diamond cubic Si, (Pt(Si)–Al(Si)) defect complex, lowest formation energy configuration for each q; HSE06 (remark: the spin is unsure); Ω_rel for q = -1 with E_F at the valence-band maximum: 2.0 Å3; relaxation volume ΔV_rel of the -1 charge state, Fermi energy at the conduction band edge: 4.8 Å3; min. slope of formation energy vs. (001) biaxial tensile strain across orientational variants of the defect, q = -1, E_F = VBM: -92 meV/%; max. slope of formation energy vs. (001) biaxial tensile strain across orientational variants of the defect, q = -1, E_F = VBM: 23 meV/%; strain sensitivity of the defect formation energy under [110] uniaxial tensile stress, signed minimum over orientations (q = -1, Fermi level at VBM): -141 meV/%; upper limit over orientations of the formation energy vs. tensile strain slope, uniaxial stress along [110], charge -1, Fermi energy at the valence band edge: 55 meV/%
theta-NTa, Ta vacancy adjacent to vanadium replacing Ta, at the lowest point of the migration energy curve; RPBE (remark: not checked against measurements); V_rel: -7.0 Å3; on-site magnetic moment of the solute: 0.7 μB; defect-induced change in total magnetic moment: 1.3 μB
monoclinic HfO2, (Y(Hf)–C(O)) defect complex, lowest formation energy configuration for each q; HSE06 (remark: not checked against measurements); relaxation volume in charge state 0: 9.1 Å3
c-BN, point defect Hf(i), at the lowest point of the migration energy curve; HSE06 (remark: not checked against measurements); Ω_rel for q = +4 with E_F at the valence-band maximum: 24.4 Å3; relaxation volume ΔV_rel of the +4 charge state, Fermi energy at the conduction band edge: 26.5 Å3